With r²SCAN, we obtain for a free-standing 1.93 nm thick (0001) film of Al3Ir in P63/mmc (15 atomic layers, both faces Al-terminated and cut 1.32 Å above the next Al/Ir layer) (remark: magnetic here, unlike the bulk, perhaps spuriously) a relaxed interlayer spacing (layers 1 and 2 from the top) of 1.196 Å, a relaxed interlayer spacing (layers 2 and 3 from the top) of 1.376 Å and a relaxed interlayer spacing (layers 3 and 4 from the top) of 1.220 Å.